DFT results

crystal  space group  system  method  mean N–Si distance over 3 neighbors of the defect N atom in a 64-site cell with one k-point [Å]
diamond cubic Si  Fd-3m  Bi on Si's site next to N on Si's site, charge 0, C3v symmetry  PBEsol at r2SCAN's lattice  1.847